formula & symmetry & system & method & remark & result & measured \\
\hline
Sr3Bi2 & R-3c & - & PET-MAD-S 1.6 (machine-learned potential) & - & frequency of the lowest Γ-point optical mode (negative values denote imaginary frequencies) 58.42 1/cm & - \\
monoclinic CdTa$_2$O$_6$ & No. 12 & - & vdW-DF-C09 & - & volume per atom 13.2 Å³ per atom & - \\
rhombohedral AgInSe$_2$ & No. 166 & [0001], [11-20] shear strain component = +1.2% & r2SCAN & - & computed E$_{gap}$ 0.00 eV & unstrained AgInSe2 (I-42d): band gap 1.18 eV \\
monoclinic C$_7$H$_8$Se & No. 4 & - & HSE06+D3 & - & computed lowest direct bandgap 4.416 eV; hole effective mass (harmonic mean over directions) 3.556 m0 & - \\
tetragonal Zr$_5$Ru$_4$In & No. 123 & +2.4% strain applied along the [100] axis & HSE06 & doubtful & density of states within about 0.2 eV of the Fermi energy 0.200 states/eV per atom & - \\
trigonal Ba$_3$ZnTaNbO$_9$ & No. 156 & in the Sr$_3$ZnTaNbO$_9$ lattice & evGW0@r2SCAN & - & computed E$_{gap}$ 5.14 eV & - \\
orthorhombic ordered Al$_{0.625}$Ga$_{0.375}$N & No. 21 & +1.5% strain applied along the [100] axis & mBJ & - & CBM effective mass 0.38 m0 & - \\
orthorhombic Ca$_2$PtAu & No. 38 & +2.4% strain applied along the [100] axis & HSE06 & - & volume per atom 24.6 Å³ per atom & - \\
orthorhombic NbCo & No. 62 & - & r2SCAN & - & volume per atom 13.9 Å³ per atom & - \\
triclinic C$_{12}$H$_8$N$_2$Se$_4$ & No. 2 & - & mBEEF & - & CBM effective mass 0.56 m0 & - \\
tetragonal ordered CdSe$_{0.8}$Te$_{0.2}$ & No. 139 & - & WC & doubtful: it includes the strain energy of another functional's geometry & ΔE$_f$ -0.41 eV/atom & - \\
Al4GaNP4 & Imm2 & +1% uniaxial strain along [001] & HSE06@PBE & - & computed E$_{gap}$ 1.32 eV & - \\